First-principles data

Na$_{2}$CaLaF$_{8}$ (Pmmm) / DFT (r2SCAN) / average Bader volume of Na: 8.2 Å^3 / average Bader volume of Ca: 11.4 Å^3 / average Bader volume of La: 17.8 Å^3 / average Bader volume of F: 15.4 Å^3
TaV$_{3}$Te$_{8}$ (P$\bar{6}$m2) / r2SCAN+rVV10 / average Bader volume of Ta: 16.0 Å^3 / average Bader volume of V: 11.7 Å^3 / average Bader volume of Te: 33.1 Å^3